First-principles data

Q: What does PBEsol give for NiPt7Ge4 [C2/m]?
A: The mean density of states in a window of roughly ±0.4 eV centred on EF is 0.347 states/eV per atom.

Task: estimate the r2SCAN result for aluminum tetraoxycarbide (Al4CO4) [Cmc21] (under biaxial strain of -1% in the (001) plane).
Answer: computed band gap Eg 4.35 eV

Task: estimate the BEEF-vdW result for Mo5Al3 [Imm2].
Answer: mean density of states in a window of roughly ±0.2 eV centred on EF 0.769 states/eV per atom

Task: estimate the DD-r2SCANH result for C3H3BrO2 [Cmc21] (4 GPa).
Answer: computed smallest valence-to-conduction band gap at the same k-point 5.175 eV and median of the energy distribution of optical transitions 11.80 eV

Task: estimate the HSE06 result for PtHfSr2O6 [Fm-3m] (2.5 GPa).
Answer: computed smallest valence-to-conduction band gap at the same k-point 3.806 eV and median of the energy distribution of optical transitions 9.251 eV

Q: What does PBEsol give for Sr2CuAuO4 [C2/m]?
A: The bulk elastic modulus is 93 GPa.

Task: estimate the r2SCAN result for rock-salt lutetium bismuthide.
Answer: atomic volume 29.9 Å^3/atom

Task: estimate the r2SCAN result for RuRb3H6 [Fm-3m] (3 GPa).
Answer: maximum site-projected spin moment 0.958 μ_B

Task: estimate the PBEsol result for PbNi2Dy [Fm-3m].
Answer: net magnetization 1.25 μ_B/atom

Task: estimate the LAK result for C5H5NO3 [P-1].
Answer: computed smallest valence-to-conduction band gap at the same k-point 3.850 eV

Task: estimate the OFR2 result for Cr3C2 [P4/mbm] (+1.5% biaxial strain in the (110) plane, other dimensions held).
Answer: computed band gap Eg 0.00 eV
Measurements on unstrained Cr3C2 (Pnma) find a band gap of 0 eV (metallic, no gap).

Q: What does rev-vdW-DF2 give for GeSiC [P-3m1]?
A: The E_f is 0.13 eV per atom.

Q: What does GW (G₀W₀@PBE) give for GeAsS3 [C2/m] (with the lattice vectors of SiAsS3) (remark: doubtful)?
A: The optical extinction coefficient at a wavelength of 589 nm is 0.000.

Q: What does GFN1-xTB (tight binding) give for AlGa4BP6 [P3m1]?
A: The G_VRH is 38.77 GPa, the Young's modulus (Voigt–Reuss–Hill average) is 99.74 GPa, the second-order elastic constant C11 is 128.6 GPa, the second-order elastic constant C12 is 57.80 GPa, the second-order elastic constant C13 is 42.14 GPa and the second-order elastic constant C33 is 160.3 GPa.

Task: estimate the r2SCAN result for In3S4 [P-43m].
Answer: mean density of states in a window of roughly ±0.2 eV centred on EF 0.333 states/eV per atom and E − E(Fd-3m) 67.87 meV/atom

Q: What does PBEsol give for Ni3Co4Ag [P3m1]?
A: The unit cell dimension a is 2.521 Å, the lattice constant c is 16.36 Å, the volumetric mass density is 9.589 g/cc, the mean distance to the closest neighbouring atom is 2.444 Å, the minimum first-shell coordination distance d_min of Ag is 2.521 Å and the longest Ag bond length in the first coordination shell is 2.727 Å.

Task: estimate the PBEsol result for SrAg3Al2 [P6/mmm] (-3% uniaxial strain along [0001]).
Answer: mean density of states in a window of roughly ±0.2 eV centred on EF 0.496 states/eV per atom and σ (uniaxial, tension positive) -1.604 GPa

Q: What does r2SCAN give for Zn2CoY3 [P4/mmm] (2 GPa) (remark: doubtful: the average over energy may be far from the value at the Fermi level itself, and can even change the other way)?
A: The mean density of states in a window of roughly ±0.2 eV centred on EF is 0.631 states/eV per atom.

Q: What does HSE06 give for AlZn7Ca2 [P-4m2]?
A: The atomic volume is 19.5 Å^3/atom.

Task: estimate the evGW0@r2SCAN result for SO2 [Aea2] (+2% uniaxial strain along [010]).
Answer: computed band gap Eg 7.58 eV

Task: estimate the HSE06 result for AlGaFe [I4mm] (2 GPa).
Answer: unit cell dimension a 2.990 Å, lattice constant c 8.266 Å, volumetric mass density 6.855 g/cc, mean distance to the closest neighbouring atom 2.466 Å, minimum first-shell coordination distance d_min of Ga 2.491 Å and longest Ga bond length in the first coordination shell 2.990 Å

Task: estimate the r2SCAN+D3(BJ) result for RbHg4Bi3 [P4/mmm] (remark: doubtful).
Answer: mean density of states in a window of roughly ±0.2 eV centred on EF 0.402 states/eV per atom

Q: What does MACE-MPA-0 (machine-learned potential) give for Cd2Hg2S3Se [P4/mmm]?
A: The G_VRH is 24.05 GPa, the Young's modulus (Voigt–Reuss–Hill average) is 64.20 GPa, the second-order elastic constant C11 is 100.4 GPa, the second-order elastic constant C12 is 52.64 GPa, the second-order elastic constant C13 is 47.29 GPa and the second-order elastic constant C33 is 89.67 GPa.

Q: What does PBEsol give for Sn3GeO8 [Immm] (under biaxial strain of -1.6% in the (001) plane)?
A: The energy at which optical absorption first reaches 10 per micrometre is 3.607 eV, the optical reflectance for 589 nm light is 14.97 %, the refractive index at a wavelength of 589 nm is 2.259, the optical extinction coefficient at a wavelength of 589 nm is 0.073, the refractive index at a wavelength of 193 nm is 2.371 and the optical extinction coefficient at a wavelength of 193 nm is 0.646.